DFT results

Na2Pd2Sn (space group R-3m, #166) by r2SCAN meta-GGA → total magnetic moment per atom 0.0 μ_B/atom
Ta3W5MoAs (space group P4/nmm, #129) by r2SCAN meta-GGA → formation energy -0.2 eV per atom
Nb(BF4)F4 (space group Imm2, #44) by r2SCAN meta-GGA → volumetric mass density 3.05 g/cm3, energy above the convex hull of competing phases 35 meV atom⁻¹, cohesive energy 5.13 eV per atom
GdMoO4Cl (space group C2/m, #12) by r2SCAN meta-GGA → specific capacity Q at full Li insertion 75 mAh/g, average Li intercalation voltage 1.59 V, max. Li insertion strain (fully filled) 6.7 %
La-123 (LaBCO) by r2SCAN meta-GGA → V/N 14 Å3/atom
Co2O(PO4) (space group C2/c) by r2SCAN+U → volumetric mass density 4.39 g/cm3, energy above the convex hull of competing phases 20 meV atom⁻¹
defect chalcopyrite mercury gallium telluride by HSE06 hybrid DFT → computed E_g 1.5 eV
beryllium carbonate (BeCO3) (space group P2_1/c, #14) by r2SCAN+rVV10 → V/N 9 Å3/atom